Within detailed balance with unit sticking on RPBE//rev-vdW-DF2, the Al(acac)I2 adsorbate on Al-terminated NiAl(100) (acac: acetylacetonate) (remark: the same calculation in rev-vdW-DF2 missed its lab check on binding energies) is found to have a log10 of the desorption rate constant in s⁻¹ (200 °C) of 1.4, a log10 of the desorption rate constant in s⁻¹ (300 °C) of 4.5 and a log10 of the desorption rate constant in s⁻¹ (400 °C) of 6.7.

Interstitial W in monoclinic HfO2 [P21/c] (net spin 0 μB at charge +4 and 1 μB at charge +3) was studied in r2SCAN (remark: the spin is unsure; a lower electronic state was found; the host also self-traps holes; such energies were too low in their lab check), where its vertical emission energy if radiative (hole capture at charge +3) equals 0.70 eV and its vertical photoionization energy (hole release from charge +4) equals 2.56 eV.